First-principles data

Crystal	Symmetry	Method	Remark	Net magnetic moment [μB per atom]
pyrochlore-type In2Si2O7	-	DFT-r2SCAN	-	0.00
NiHfSi	No. 189	DFT-r2SCAN	-	0.00
TiBa2PoO6	No. 146	DFT-HSE06	-	0.00
AgSc3N	No. 221	DFT-r2SCAN	-	0.23
Nb2Li3N4	No. 166	DFT-r2SCAN	-	0.00
rutile NbO2	-	r2SCAN+rVV10	-	0.00
TcH8As4O16	No. 2	HSE06+D3	-	0.00
ordered CeTa1.5Nb1.5S6	No. 155	DFT-r2SCAN	the magnetic order is undecided	0.00
ordered Ge0.625Si0.375	No. 186	DFT-HSE06	-	0.00
Ge13Si4	No. 227	DFT-HSE06	-	0.00
SiC	No. 184	DFT-r2SCAN	-	0.00
NaGeB6	Cmcm	DFT-r2SCAN	-	0.00
In2Nb2N	No. 194	DFT-r2SCAN	-	0.00
CdGa20P20S	P3	r2SCANh	-	0.00
ScBiS3	No. 160	DFT-r2SCAN	-	0.00
CuTlO	No. 167	r2SCAN+U	-	0.00
TaFe3Ba3Si2O14	No. 150	r2SCAN+U	the magnetic order is undecided	0.22
Sn2Ba6OS	No. 14	DFT-r2SCAN	-	0.00
CdHgMgCs2Te4	No. 23	r2SCAN+rVV10	-	0.00
W3Ta2Si10	No. 139	optB88-vdW	-	0.00
PbTl	No. 194	DFT (LDA)	-	0.00
Nb3Ti2Hf	No. 65	DFT-PBEsol	-	0.00
InNi4Dy	No. 216	DFT-r2SCAN	4f moments left out	0.00
HBO2	No. 33	DFT-r2SCAN	-	0.00